Calculated properties

## rhombohedral Hf2CN (space group R-3m, no. 166)
DFT-r2SCAN results
particle elongation (Gibbs–Wulff construction): 1
flatness of the equilibrium crystal shape: 1
relative area of the most exposed facet family in the Wulff construction: 99 %
Wulff-shape surface energy Σγ_hkl A_hkl/ΣA_hkl: 1.742 J/m^2
nanoparticle formation energy (size 5 nm): -1.365 eV/atom
sphericity Ψ of the equilibrium particle shape: 0.81

## monoclinic Ba6Si2O (space group P21/c, no. 14)
DFT-r2SCAN results
theoretical energy band gap: 0.15 eV

## Ti5Ge4 (space group Pnma), interstitial Al
DFT-r2SCAN results
remark: with the framework broken
binding energy for single-Al insertion: -3.08 eV

## hexagonal InAu3Ag3 (0001) (space group P63/m, no. 176)
DFT-r2SCAN results
E_surf: 0.80 J/m^2